Calculated properties

PBEsol+DMFT predicts that In3VNi2Se6 [P-62m] has a largest lasting moment of a d shell in the paramagnet of 0.432 μB, a largest instantaneous moment of a d shell of 1.837 μB and a mass enhancement of the quasiparticles of 1.278.
PBEsol+DMFT predicts that MoSTe [No. 160] (under biaxial strain of +1% in the (0001) plane) has a largest lasting moment of a d shell in the paramagnet of 0.016 μB and a largest instantaneous moment of a d shell of 1.772 μB.
PBEsol+DMFT gives CrAl4 [No. 229] a largest lasting moment of a d shell in the paramagnet of 0.053 μB, a largest instantaneous moment of a d shell of 1.894 μB and a mass enhancement of the quasiparticles of 1.184.
PBEsol+DMFT gives Ta3Nb2 [I4/mmm] a largest lasting moment of a d shell in the paramagnet of 0.148 μB, a largest instantaneous moment of a d shell of 1.737 μB and a mass enhancement of the quasiparticles of 1.051.
PBEsol+DMFT predicts that Ca2Rh2Ag [No. 12] has a largest lasting moment of a d shell in the paramagnet of 0.165 μB, a largest instantaneous moment of a d shell of 1.072 μB and a mass enhancement of the quasiparticles of 1.266.
PBEsol+DMFT gives fct CoPt a largest lasting moment of a d shell in the paramagnet of 1.407 μB, a largest instantaneous moment of a d shell of 1.850 μB and a mass enhancement of the quasiparticles of 3.273.
PBEsol+DMFT gives Ba2MnH7 [No. 8] (lattice fixed to that of Ba2ReH7) a largest lasting moment of a d shell in the paramagnet of 0.067 μB and a largest instantaneous moment of a d shell of 1.502 μB.
PBEsol+DMFT predicts that TiFe5 [No. 65] has a largest lasting moment of a d shell in the paramagnet of 1.938 μB and a largest instantaneous moment of a d shell of 2.418 μB.